According to DFT-r2SCAN, Co5Si (space group Cmmm) has a hyperbolic bandwidth of 0.00 eV and a mean imaginary part of the interband dielectric function from 800 to 2500 nm of 35.
At the DFT-r2SCAN level, Ta5Si3N (space group P63/mcm) shows a hyperbolic bandwidth of 0.00 eV and a mean imaginary part of the interband dielectric function from 800 to 2500 nm of 47.
According to DFT-r2SCAN, NiCa (space group Pnma) has a hyperbolic bandwidth of 0.00 eV and a mean imaginary part of the interband dielectric function from 800 to 2500 nm of 27.
At the DFT-r2SCAN level, LaZrTi (space group P4/nmm) shows a hyperbolic bandwidth of 0.00 eV and a mean imaginary part of the interband dielectric function from 800 to 2500 nm of 66.
According to DFT-r2SCAN, CuTa5 (space group Cmmm) has a hyperbolic bandwidth of 0.00 eV and a mean imaginary part of the interband dielectric function from 800 to 2500 nm of 52.
According to DFT-r2SCAN, In3Ag2Mg4 (space group P-1) has a hyperbolic bandwidth of 0.00 eV and a mean imaginary part of the interband dielectric function from 800 to 2500 nm of 55.
According to DFT-r2SCAN, PdRh3Y4 (space group P4/mmm) has a hyperbolic bandwidth of 0.00 eV and a mean imaginary part of the interband dielectric function from 800 to 2500 nm of 32.
At the DFT-r2SCAN level, Sn2Ni4Ca3 (space group C2/m) shows a hyperbolic bandwidth of 0.00 eV and a mean imaginary part of the interband dielectric function from 800 to 2500 nm of 26.
According to DFT-r2SCAN, YAsSe (space group I4/mmm) has a hyperbolic bandwidth of 1.77 eV and a mean imaginary part of the interband dielectric function from 800 to 2500 nm of 7.1.
According to DFT-r2SCAN, Zn4RhLa5 (space group P4/mmm) has a hyperbolic bandwidth of 0.00 eV and a mean imaginary part of the interband dielectric function from 800 to 2500 nm of 40.
At the DFT-r2SCAN level, Al5Y4Sr (space group P4/mmm) shows a hyperbolic bandwidth of 0.00 eV and a mean imaginary part of the interband dielectric function from 800 to 2500 nm of 25.
At the DFT-r2SCAN level, Ga3AuLa (space group I4mm) shows a hyperbolic bandwidth of 0.00 eV and a mean imaginary part of the interband dielectric function from 800 to 2500 nm of 44.
At the DFT-r2SCAN level, Rh4Mg3Si (space group R-3m) shows a hyperbolic bandwidth of 0.00 eV and a mean imaginary part of the interband dielectric function from 800 to 2500 nm of 23.
At the r²SCAN+rVV10 level, Y8SbAs3Te4 (space group R-3m) shows a hyperbolic bandwidth of 0.10 eV and a mean imaginary part of the interband dielectric function from 800 to 2500 nm of 5.3.
At the DFT-r2SCAN level, Sr2NiPt3Sn4 (space group P-4m2) shows a hyperbolic bandwidth of 0.00 eV and a mean imaginary part of the interband dielectric function from 800 to 2500 nm of 37.
According to DFT-r2SCAN, AlZnAu2 (space group C2/m) has a hyperbolic bandwidth of 0.00 eV and a mean imaginary part of the interband dielectric function from 800 to 2500 nm of 34.